Computed values

Calculations on an O vacancy with added 2 H near the interface of amorphous HfO2 on amorphous SiO2 (0.3 Å into the amorphous HfO2 from interface 1) with DFT-HSE06 (remark: one site in one model; shallow levels aren't counted; the passivant doesn't stay bonded at the defect; a nearby site is lower; a lower state of another sort isn't counted) yield a stable charge with the Fermi level at the VBM of amorphous HfO2 of 4 e and a stable charge with the Fermi level at the CBM of amorphous HfO2 of -2 e.

Calculations on O vacancy near the amorphous HfO2/amorphous Al2O3 interface (5.1 Å into the amorphous Al2O3 from interface 2, at a site bonded to 3 Al) with HISS (remark: one site in one model; shallow levels aren't counted; a lower structure may be missing) yield a stable charge with the Fermi level at the VBM of amorphous HfO2 of 2 e and a stable charge with the Fermi level at the CBM of amorphous HfO2 of 0.00 e.